DFT results

Calculations on the gas-phase silylation Rh(hfac)(CO)2 + SiHCl3 → Rh(SiCl3)(CO)2 + Hhfac (Hhfac: hexafluoroacetylacetone (enol), hfac: hexafluoroacetylacetonate) with ωB97X-D3(BJ) (remark: an atom bridges the metal and another atom in the product) yield a reaction entropy ΔS$_r$ (298 K, 1 bar) of 34.1 J/(mol K) and a zero-point energy correction to the reaction enthalpy of 3.3 kJ/mol.
Calculations on a vacuum-separated Hf$_{0.5}$Zr$_{0.5}$O$_2$ (100) slab containing 8 cation planes and constructed from the tetragonal structure (space group P42/nmc) (3.6 x 3.6 x 5.2 Å reference cell for hkl, interleaved Hf and Zr planes, top and bottom surfaces each with 4 H$_2$O adsorbed per 37 Å² cell) with PBEsol on r2SCAN+rVV10 geometries (remark: not checked against measurements; it may have no barrier to the lower form; only metastable) yield a relative energy ΔE taking the bulk m-phase (P21/c) and isolated H$_2$O at 0 K as zero of -61.0 meV per cation.
Calculations on an O atom (bonded to 1 Ga and 2 Zn; 2.92 Å from the defect) at an O vacancy holding one H (charge +1; as H on metal; the missing O was bonded to 1 Ga and 2 Zn; nearest metals Ga at 1.8 Å, Zn at 1.9 Å, Zn at 2.6 Å, Zn at 3.4 Å and Ga at 3.4 Å) in gallium zinc oxide (amorphous, 1 Ga per 2 Zn) with r²SCAN (remark: not checked against measurements; a learned potential made the glass; without the cell's charged background, about 0.2 eV higher per unit of positive charge; with the core hole its sign may differ) yield a ΔE$_B$(O 1s, initial state) with respect to the pristine-film O average of 0.13 eV and a defect-induced initial-state shift in the O 1s binding energy of the same atom of 0.27 eV.
With GGA-PBEsol, we obtain for the band of the bend of OH bonded to Si (2 modes per cell) at the reacting site before the step O-H* + SiMe3(NMe2) → O-SiMe3* + HNMe2 on (0001) surface of β-Si$_3$N$_4$ bearing 6.0 OH and 6.0 NH per square nanometer (cell area 1.5 nm²) (remark: such values missed their lab check in r2SCAN+rVV10) an intensity-weighted harmonic frequency ΣI_iω_i/ΣI_i of 1039 cm-1.
With r²SCAN, we obtain for the S$_{\mathrm{C}}$–O$_{\mathrm{C}}$ center in 4H-SiC in P6$_3$mc (4H polytype, charge 0, on the C site with 4 Si at 1.89 Å and the C site with 4 Si at 1.88 to 1.90 Å, atom: O with 2 Si at 1.62 to 1.67 Å, part of the defect) a ground-state Bader charge of O of -1.66 e.
With DD-RSH-CAM, we obtain for the Li$_{\mathrm{Si}}$ defect in Si$_2$CN$_4$ in Aea2 a (0/3+) level relative to the valence band maximum of 2.16 eV, a (0/3+) level's depth below the conduction band minimum of 5.30 eV, a (−/0) level relative to the valence band maximum of 2.45 eV, a (−/0) level's depth below the conduction band minimum of 5.01 eV, a (2−/−) level relative to the valence band maximum of 2.93 eV and a (2−/−) level's depth below the conduction band minimum of 4.53 eV.
With GGA-PBEsol, we obtain for Sb adatom on α-Al$_2$O$_3$(0001)–OH with 15.3 bridging OH/nm², single-adatom limit (non-reacted adsorption configuration) (remark: the same calculation in r2SCAN+rVV10 missed its lab check) an energy required to remove the adatom from the surface to vacuum as a free atom of 0.59 eV.
With RPBE, we obtain for an fcc Cu bicrystal with substitutional Au at its Σ5 (310)[001] symmetric tilt boundary (one Au atom per 0.20 nm² of GB area, tension normal to the GB at 0 K, lateral lattice parameters fixed, 40-site bicrystal, minimum width 3.6 Å, GB spacing 12 Å) (remark: not checked against measurements; usually a few % past an instability) a σ$_{ideal}$ (peak normal tensile stress) of 12.9 GPa.
With r2SCAN on r2SCAN+rVV10 geometries, we obtain for the adsorbed product of the step Ge-H* + Zr(NMe2)4 → Ge-Zr(NMe2)3* + HNMe2 on Ge(100)-(2×1), with one H on each dimer atom (coverage 0.78 per nm²) (remark: the product may have lower forms) an E$_{vac}$(with adsorbate) − E$_{vac}$(without adsorbate) of -0.98 eV.
With r2SCAN ΔSCF on r2SCAN+rVV10 geometries, we obtain for a C atom (in C4F5; bonded to 2 F and C; one of 2 alike) of reacted hexafluorobutadiene (split into C4F5 (on Hf and O) and F (on Hf)) on fluorinated (001) surface of monoclinic HfO$_2$ with a bridging F coverage of 7.6 nm⁻² (0.95 nm⁻² coverage) (remark: its lab check passed, but had no case like this; one of several forms of this termination; the surface is metastable, as it has a lower form; other products may be lower) a C 1s BE (vs. E$_{vac}$ of the adsorbate-free surface, one-point calibration to experiment) of 295.18 eV.
Calculations on perovskite BaZrO3 with 4 Sn for Zr in 8 formula units (one quasi-random cell, stress-free, space group P42/mmc, pseudocubic axes a ≤ b ≤ c) with r2SCAN+rVV10 (remark: this method missed its lab check) yield a soft-mode frequency along the a axis of 125 cm-1, a b-axis soft-mode frequency of 125 cm-1, a c-axis soft-mode frequency of 124 cm-1, a soft-mode dielectric strength normalised to the sum over all polar phonons (E ∥ a) of 0.38, a b-axis soft-mode contribution normalized to the b-axis ionic dielectric constant of 0.38 and a ratio of the soft-mode dielectric strength to the ionic permittivity along c of 0.25.
Calculations on the band of the skeletal bend at Si bonded to three F and Ir (the lower in wavenumber of 2 such; 2 modes per cell) at the reacting site before the step F* + SiF3* → SiF4 (earlier: SiF4 dissociates at its bond to F) on clean Ir(111) surface (cell area 1.0 nm²) with GGA-PBEsol (remark: such values missed their lab check in r2SCAN+rVV10) yield an intensity-weighted harmonic frequency ΣI_iω_i/ΣI_i of 299 cm-1.
Calculations on the Bi$_{\mathrm{Au}}$ defect in AuAl$_2$ in Fm$\bar{3}$m (chemical potentials bounded by the elemental phases or spontaneous vacancy formation, competing compounds not considered) with PBEsol on r2SCAN geometries (remark: not checked against measurements) yield a Bi impurity formation energy in the Au-rich limit, referenced to bulk Bi of 2.75 eV and a Bi impurity formation energy in the Al-rich limit, referenced to bulk Bi of 1.39 eV.
With optB86b-vdW on r2SCAN geometries, we obtain for Nb migration by the vacancy mechanism in Ta2AlC in P63/mmc (on Al's site, paired with a vacancy of Al) (remark: not checked against measurements) a binding energy of the solute–vacancy pair (positive values mean binding) of -0.06 eV.
Calculations on an F atom (in F4Mo; bonded to Mo, and to Ga of the surface; F-Mo 2.15 Å, F-surface Ga 1.87 Å) of reacted MoF6 (split into F4Mo (on Ga and O) and 2 × F (on Ga)) on bare β-Ga2O3(010) (coverage 0.73 per nm²) with r2SCAN ΔSCF on r2SCAN+rVV10 geometries (remark: not checked against measurements; the surface is metastable, as it has a lower form; other products may be lower) yield a F 1s binding energy shift relative to F bonded to Mo in gas-phase MoF$_6$ of -1.79 eV, an initial-state contribution to the fluorine 1s chemical shift from fluorine bonded to molybdenum in MoF$_6$ vapour of -0.95 eV and a final-state relaxation contribution to the F 1s chemical shift from fluorine bonded to molybdenum in the free MoF$_6$ molecule of -0.84 eV.
With HSE, we obtain for the V$_{\mathrm{N}}$–Sc$_{\mathrm{Al}}$ center in w-AlN (charge -1, spin 1, about Cs symmetry, nucleus: Al with 4 N at 1.86 to 1.90 Å, 5.3 Å from the atom with the most spin, mean of 2 alike) (remark: the isotropic part lacks core polarization) an aluminum-27 A-tensor principal value closest to zero of 12.0 MHz, a ²⁷Al principal hyperfine constant A$_{ii}$ (middle in magnitude) of 12.2 MHz and an aluminum-27 A-tensor principal value with the largest magnitude of 14.8 MHz.
With r2SCAN+rVV10//rev-vdW-DF2, we obtain for the reaction Si2H6* → SiH3SiH2* + H* on Rh(211) precovered with 1.7 hfac per nm² (1.78 nm² cell, hfac: hexafluoroacetylacetonate) (remark: the same calculation in rev-vdW-DF2 missed its lab check on clean surfaces' barriers; the layer rearranges into a higher form than its reference, and a lower one may exist; an adsorbate has partly split; an adsorbed state may be short-lived; the layer has a lower arrangement that the search missed; the search may have missed a lower arrangement of the layer; the saddle is mainly another motion than the bond's breaking; the slab's lower magnetic state isn't used) a reverse barrier referenced to the products adsorbed separately of 3.58 eV.
With rev-vdW-DF2, we obtain for the band of the C-C stretch of CH bonded to two C (mixed with the bend of CH bonded to two C and Ru; C-C stretch of CH bonded to two C and Ru; one mode per cell) at the reacting site before the step C5H5* + H* → CpH (earlier: CpH dissociates at a bond to H) on bare Ru(0001) (1.0 nm² cell) an average length of the stretching bonds of 1.452 Å.
With GGA-PBEsol, we obtain for the Pt impurity on the (110) surface of Mo in Im$\bar{3}$m (referenced to substitutional Pt on a mid-terrace Mo site in the topmost layer, unreconstructed stepped (5 4 $\bar{1}$) with 11.5 Å terraces and step edges parallel to [1$\bar{1}$1], one Pt every 8.1 Å along the step direction) (remark: not checked against measurements) an E$_{site}$ (solute replacing Mo at the step edge) of -0.21 eV, a site energy E$_{site}$ of an impurity substituting for an outermost-layer Mo atom at the bottom of the step of 0.54 eV, a site energy E$_{site}$ as an adatom attached to the step edge (bulk reference for the extra host Mo atom) of 0.08 eV and a site energy as a terrace adatom (extra Mo atom referenced to the bulk) of 0.52 eV.
Calculations on the Si$_2$Cl$_6$ adsorption complex on clean Pt(111) (molecular adsorption, coverage 0.94 nm⁻²) with rev-vdW-DF2 (remark: the same calculation in r2SCAN+rVV10 missed its lab check; at best metastable, as a reacted form is lower in r2SCAN+rVV10) yield an adsorption energy (negative if bound) of -0.67 eV.
Calculations on a Cl atom (in Cl3Ta; bonded to Ta, and to Si of the surface) of reacted TaCl5 (split into Cl3Ta (on Co and Si), Cl (on Si) and Cl (on Co and Si)) on bare CoSi2(111), ending in a Si-Co-Si trilayer (coverage 0.91 per nm²) with r2SCAN ΔSCF on r2SCAN+rVV10 geometries (remark: not checked against measurements; other products may be lower) yield a ΔE$_B$(Cl 2p3/2) + Φ(adsorbate-free surface), relative to the average over 5 Cl bonded to Ta in gaseous TaCl$_5$ of -2.05 eV, an initial-state part of the Cl 2p3/2 shift (relative to Cl bonded to Ta in gaseous TaCl5, a mean over 5 such atoms, after adding the adsorbate-free surface's work function) of 0.31 eV and a final-state (screening) part of the Cl 2p3/2 shift (relative to Cl bonded to Ta in gaseous TaCl5, a mean over 5 such atoms, after adding the adsorbate-free surface's work function) of -2.36 eV.
Calculations on Pd dissolved in WC in P$\bar{6}$m2 (chemical potentials bounded by the elemental phases or spontaneous vacancy formation, competing compounds not considered) with PBEsol on r2SCAN geometries (remark: not checked against measurements) yield an equilibrium activation energy for diffusion by the interstitial mechanism, relative to its most stable site (W-rich limit) of 9.27 eV and an equilibrium activation energy for diffusion by the interstitial mechanism, relative to its most stable site (C-rich limit) of 9.76 eV.
Calculations on the ligand transfer F* + SOCl2 → Cl* + SOFCl, which hands Cl to a top Zr atom (originally bonded to 5 F and 3 O) on fluorinated monoclinic ZrO2(-111), with 18.0 F per nm² (1.33 nm² cell) with r2SCAN+rVV10 (remark: not checked against measurements; the starting site has a lower form; the surface is metastable, as it has a lower form) yield a reactant adsorption energy before reaction (negative means binding) of -0.71 eV.
Calculations on the first transition state in the aqueous cleavage of the Zr-O bond of Zr(OH)F2-OZr(OH)3 (a cluster model of ZrO2) by HF (3 further explicit waters, etchant at 1 mol/L, a path on which the metal first binds the new group; at this point: Zr-F forms and H transfer) with B3LYP-D4/C-PCM yield an internuclear distance of the scissile Zr–O bond to the leaving group of 1.968 Å, an imaginary frequency (absolute value) of 57 cm-1, a length of the partially formed Zr-F bond of 3.345 Å and a ∠(forming bond, bond to LG) of 70 deg.